Computed values

Q: What does DFT-r2SCAN give for Pt₅Pd₂Ni₂ (107) (I4/mmm)?
A: The WF is 5.2 eV.

Q: What does DFT-r2SCAN give for Al₁₃Zr₅Ge₂ (100) (Immm)?
A: The WF is 4.2 eV.

Q: What does DFT-r2SCAN give for the (010) surface of TiFeSi2 (Pbam)?
A: The WF is 3.7 eV.

Task: estimate the DFT-r2SCAN result for Ni₄YAs₂ (201) (P4₂/mnm) (NSP calculation).
Answer: WF 4.2 eV

Q: What does DFT-r2SCAN give for VTa₂C₃ (101̄) (C2/m)?
A: The WF is 3.8 eV.

Task: estimate the DFT-r2SCAN result for IrOsY (121) (Imma).
Answer: WF 3.8 eV

Q: What does DFT-r2SCAN give for half-Heusler IrTaGe (110)?
A: The WF is 4.5 eV.

Task: estimate the DFT-r2SCAN result for the (100) surface of Co5Pt4Ga3 (C2/m).
Answer: WF 4.9 eV

Task: estimate the DFT-r2SCAN result for Ta₄Ce₂C₅ (313̄) (C2/m).
Answer: WF 2.9 eV

Task: estimate the DFT-r2SCAN result for Ti₆O₁₁ (203̄) (C2/m).
Answer: WF 4.2 eV

Q: What does DFT-r2SCAN give for hexagonal Laves phase Ir₂Mg (112̄2)?
A: The WF is 4.6 eV.

Q: What does DFT-r2SCAN give for Al₄Co₃ (112̄0) (R3̄m)?
A: The WF is 4.7 eV.